the aqueous equilibrium [Fe(H2O)6]³⁺ ⇌ [Fe(OH)(H2O)5]²⁺ + H⁺
functional: r2SCAN-D4/SMD//B3LYP-D4 with 12 explicit outer waters
remark: the same calculation in ωB97M-V/SMD missed its lab check; the method's mean absolute error on like measurements is 2.6 log units
acid dissociation exponent at 25 °C: -0.2

a single Ni adatom on Si(100)-(2×1), with one Cl on each dimer atom
functional: r2SCAN+rVV10
dTS(ad–Si), shortest, lowest-barrier hop: 2.16 Å
hTS of the easiest hop (zero at the clean surface's outermost atom): -1.08 Å
q_Bader at the saddle point of the easiest hop: -0.02 e
abs(μ_spin) on the adatom (Hirshfeld, easiest-hop saddle): 0.00 μB